DFT results

Q: What does RPBE give for the (110) surface of NaLa3Tl4 (Im-3m)?
A: The RPBE molecular adsorption energy of N2 is -1.04 eV.

Q: What does RPBE give for the (10-12) surface of Sc2Ni3Si (P63/mmc)?
A: The RPBE molecular adsorption energy of N2 is -0.51 eV.